Simulation summary

Sr,Ta co-doped antipolar orthorhombic Pbca ZrO<sub>2</sub> with 3.12% Sr and 6.25% Ta on the cation sites, fully relaxed, single Zr<sub>29</sub>Ta<sub>2</sub>SrO<sub>64</sub> SQS; r2SCAN+rVV10; average QTAIM atomic charge of Ta 3.04 e; average QTAIM atomic charge of Zr 2.69 e; average QTAIM atomic charge of Sr 1.59 e; average QTAIM atomic charge of O -1.34 e